Calculated properties

Task: estimate the PBEsol on rescaled r2SCAN geometries result for cleavage fracture on a (100) plane decorated with Nb_Ti substitutional defects in TiN in Fm3̄m, no. 225 (2.79 Nb/nm² (1 per 4 in-plane primitive cells), charge-neutral cell, cleaved between planes 2.12 Å apart, Ti and N in the outermost layer of both faces) (remark: not checked against measurements).
Answer: change in unrelaxed cleavage energy per Nb atom with respect to the pristine crystal 0.06 eV, ideal cleavage strength (rigid separation, estimated at the opening where the r2SCAN stress peaks) 34.1 GPa and peak traction change Δσ_max/σ_max,0 relative to the pure crystal (estimated at the r²SCAN peak opening) 1.7 %